{"formula": "RhAsP(010) surface", "sg": "P2₁/c", "case": "11.8-Å-thick slab", "xc": "r²SCAN", "E_vac − E_CBM [eV]": 5.00}
{"formula": "InGaSe3", "sg": "P21/m", "case": "sheet, 3 layers", "xc": "DFT-LDA", "remark": "doubtful", "E_vac − E_CBM [eV]": 4.72}
{"formula": "Ba₂NF(101̄0) surface", "sg": "R3̄m", "case": "3.4-Å-thick slab", "xc": "DFT-LDA", "E_vac − E_CBM [eV]": 0.62}
{"formula": "KLiZnTe2", "sg": "C2/m", "case": "(100) surface, 12.0 Å film", "xc": "HSE", "E_vac − E_CBM [eV]": 2.27}
{"formula": "GeO", "sg": "Pmn2₁", "case": "2D slab, layer count 1", "xc": "rVV10", "E_vac − E_CBM [eV]": 2.95}
{"formula": "AgTl₂CrCl₆(010) surface", "sg": "C2/m", "case": "10.3-Å-thick slab", "xc": "HISS", "E_vac − E_CBM [eV]": 4.36}
{"formula": "cubic double perovskite Cs₂KInCl₆(110) surface", "case": "11.5-Å-thick slab", "xc": "GGA-PBEsol", "E_vac − E_CBM [eV]": 3.21}
{"formula": "CdI₂", "case": "neutral V_Cd in a sheet, supercell of 36 atoms", "xc": "HSE", "E_vac − E_CBM [eV]": 6.81}
{"formula": "KNaGe₂As₂(112̄0) surface", "sg": "P3m1", "case": "5.7-Å-thick slab", "xc": "TASK", "E_vac − E_CBM [eV]": 1.96}
{"formula": "MgCd₅Te₆(010) surface", "sg": "Cm", "case": "6.9-Å-thick slab", "xc": "vdW-DF2", "E_vac − E_CBM [eV]": 4.25}
{"formula": "YGaSe₂(112̄0) surface", "sg": "R3̄m", "case": "4.0-Å-thick slab", "xc": "BEEF-vdW", "E_vac − E_CBM [eV]": 3.52}
{"formula": "Al₂Se₃(110) surface", "sg": "Imm2", "case": "7.3-Å-thick slab", "xc": "HSE03", "E_vac − E_CBM [eV]": 3.58}